Computed values

wurtzite GaN, interstitial F atom, M_tot = 1 μ_B at q = 0, M_tot = 0 μ_B at q = -1; HISS + one-dimensional multiphonon theory with HSE06 coupling (remark: one charge is never the lowest (negative U); from an extrapolated curve; other routes probably dominate; such values missed their lab check badly, and real capture can be far faster); σp (direct multiphonon, 300 K, q = -1) 1.4e-17 cm²
monoclinic ZnGaInO4 (P2/m), interstitial Ga, cation-ordered structure, total magnetic moment 1 μB for q = +2 and 0 μB for q = +1, metastable configuration at q = +1; HSE06 + one-dimensional multiphonon theory (remark: one charge is never the lowest (negative U); the same atoms are lower as another defect; from an extrapolated curve; near or past the s-wave limit, so it only shows fast capture; such values missed their lab check badly, and real capture can be far faster); σn (direct multiphonon, 300 K, q = +2) 1.5e-12 cm²; σn (direct multiphonon, 150 K, q = +2) 2.5e-12 cm²; σn (direct multiphonon, 450 K, q = +2) 1.2e-12 cm²; Cn (300 K, direct multiphonon capture, defect charge q = +2 before capture) 3.6e-05 cm³/s; Eσ for electron capture near 300 K, initial charge state q = +2 -0.02 eV
β-Si3N4 (P63/m), Mn on Si's site, net spin 3 μB at charge 0 and 4 μB at charge -1; DD-r2SCAN + one-dimensional multiphonon theory with HSE06 coupling (remark: from an extrapolated curve; other routes probably dominate; such values missed their lab check badly, and real capture can be far faster); σp (direct multiphonon, 300 K, q = -1) 1e-15 cm²
monoclinic HfO2 (P21/c), Ni incorporated on the Hf sublattice, M_tot = 1 μ_B at q = +1, M_tot = 2 μ_B at q = 0; DD-r2SCAN + one-dimensional multiphonon theory with HSE06 coupling (remark: the same atoms are lower as another defect; the spin is unsure; the carrier changes its orbital on the way; the host also self-traps holes; from an extrapolated curve; such values missed their lab check badly, and real capture can be far faster); σp (direct multiphonon, 300 K, q = 0) 7.9e-16 cm²
diamond cubic Si (Fd-3m), Au on Si's site next to interstitial F, net spin 2 μB at charge 0 and 1 μB at charge -1; HSE06 + one-dimensional multiphonon theory (remark: it has rearranged away from the named sites; the spin is unsure; one vibration describes it poorly; such values missed their lab check badly, and real capture can be far faster); σn (direct multiphonon, 300 K, q = 0) 8.5e-15 cm²; σn (direct multiphonon, 150 K, q = 0) 5.4e-15 cm²; σn (direct multiphonon, 450 K, q = 0) 8.9e-15 cm²; Cn (300 K, direct multiphonon capture, defect charge q = 0 before capture) 1.8e-07 cm³/s; Eσ for electron capture near 300 K, initial charge state q = 0 0.01 eV
4H-SiC, interstitial Ta atom, M_tot = 1 μ_B at q = +4, M_tot = 0 μ_B at q = +3; HSE06 + one-dimensional multiphonon theory (remark: the same atoms are lower as another defect; an unsure charge correction; the repulsion is overstated; depends on where the coupling is taken; such values missed their lab check badly, and real capture can be far faster); σp (direct multiphonon, 300 K, q = +3) 4.1e-22 cm²; σp (direct multiphonon, 150 K, q = +3) 4.8e-24 cm²; σp (direct multiphonon, 450 K, q = +3) 3.2e-21 cm²; Cp (300 K, direct multiphonon capture, defect charge q = +3 before capture) 3.8e-15 cm³/s; local Arrhenius activation energy of the cross-section for capturing a hole at charge +3, near 300 K 0.14 eV